{"compound": "orthorhombic perovskite HoGaO₃", "system": "(121)-oriented surface", "method": "GGA-PBEsol", "γ_surf [J m-2]": 1.38}
{"compound": "scandium orthoaluminate perovskite", "method": "r2SCAN, Reuss's bound at 300 K", "Reuss bulk modulus KR at 300 K (r2SCAN) [GPa]": 216.2, "experimental value": "bulk modulus 218 GPa (GdFeO3-type perovskite, isothermal, from high-pressure compression)"}